First-principles data

1. HgCu₂GeSe₂Te₂(1 1 0) (Fmm2), 6.0 Å slab: DFT (r2SCAN) mean distance to the nearest neighbour 2.397 Å, distance between the film's outermost nuclei 6.175 Å, shortest distance between two atoms 2.286 Å
2. Cr₂Y₂C₃(0 1 0) (C2/m), 5.0 Å slab: DFT (r2SCAN) work function 3.75 eV
3. AuRbSeS₂(0 0 1) (C2/c), 13.7 Å slab: sX-LDA ionization potential 5.45 eV
4. Cu₃Ag₅ (Pmm2): EAM (force field) volume 15.5 Å³/atom
5. RhCu4Zn5 (P4/mmm), (101) surface, 8.7 Å film: r2SCAN+SOC density of states within about 0.2 eV of the Fermi level 0.352 states/eV per atom
6. ordered MgSn₀.₅Si₀.₅P₂ (I4̄), Ge substituting for Sn (Ge(Sn)), 1 of 8 replaced: r2SCAN+D3(BJ) substitution energy 0.10 eV
7. UFeGa5 (P4/mmm): DFT (PBEsol) density of states within about 0.4 eV of the Fermi level 0.996 states/eV per atom, spin polarisation near the Fermi level 20.46 %, largest spin moment on one atom 1.166 μB
8. Al₃Rh₂Ti(1 1 0) (P4/mmm), 4.2 Å slab: SOGGA (remark: doubtful: it includes the strain energy of another functional's geometry) surface energy 2.15 J/m2
9. Co₅MnPdFe₂ (Cm): DFT (PBEsol) (remark: doubtful) magnetic moment 0.95 μB/atom
10. Al₄GaFe₇ (P3̄m1): PET-OMat-S (machine-learned potential) bulk modulus 119 GPa
11. Os₂YSi₂ (I4/mmm), neutral Os self-interstitial (Osᵢ), 25-atom supercell, elemental reference states: DFT (r2SCAN) formation energy 4.07 eV
12. ZrTiTe4 (P2/m), Bi substituting for Te (next to 1 Ti and 2 Zr), 1 in 16: r2SCAN+D3(BJ) density of states within about 0.4 eV of the Fermi level 0.408 states/eV per atom
13. Co₃Si (P6₃/mmc), Pd substituting for Si (Pd(Si)), 1 of 6 replaced: AM05 density of states within about 0.4 eV of the Fermi level 1.309 states/eV per atom, spin polarisation near the Fermi level -53.56 %, net spin moment of the cell 20.97 μB, largest spin moment on one atom 1.217 μB
14. Zn2AlNO2 (Cmc21): hybrid DFT (HSE06) lattice constant a 9.490 Å, lattice constant b 5.545 Å, lattice constant c 5.172 Å, density 4.972 g/cm³, mean distance to the nearest neighbour 1.865 Å, shortest distance between two atoms 1.815 Å
15. BiFr₉Sb₂ (Immm): DFT (r2SCAN) energy of mixing from Fr3Bi and Fr3Sb in the Fm-3m structure 0.247 meV/atom
16. WCoPt2 (Cmcm): EAM (force field) highest zone-centre vibration of the computed cell 219.4 cm⁻¹, energy of mixing from WCo3 and WPt3 in the P63/mmc structure -89.11 meV/atom
17. ordered W₀.₇₅Mo₀.₂₅S₀.₂₅Se₁.₇₅ (Pm), neutral Se vacancy defect (Vac(Se)) (site 6 of 7), 24-atom supercell: GFN1-xTB (tight binding) (remark: doubtful: it relaxed to a cell whose proportions differ from the given one's by over 8%) computed widest gap near the Fermi level 0.437 eV, computed gap between filled and empty levels 0.437 eV
18. PdCeSb (P6₃/mmc): DFT (PBEsol) bulk modulus 85 GPa
19. Nb₄GeSe₈ (C2/m), 2D form, 1L: vdW-DF2 density of states within about 0.2 eV of the Fermi level 0.598 states/eV per atom
20. mitrofanovite Pt₃Te₄: BEEF-vdW density of states within about 0.4 eV of the Fermi level 0.338 states/eV per atom
21. VSe (Cmcm), Au substituting for vanadium (Au(V)), 1 of 16 replaced: WC (remark: doubtful: the moment doesn't fit the electron count, so bands are partly filled on this k-mesh) net spin moment of the cell 2.95 μB, largest spin moment on one atom 2.226 μB
22. RbMgMnCl6 (C2), (100) surface, 13.0 Å film: hybrid DFT (HSE06) computed band gap 1.91 eV
23. RhTlFr₂F₆(1 1 0) (Fm3̄m), 13.1 Å slab: r2SCAN+SOC ionization potential 4.98 eV
24. RuTaB (Pmma), neutral Ru vacancy defect (Vac(Ru)) (3-fold site), 36-atom supercell, elemental reference states: DFT (PBEsol) formation energy 2.61 eV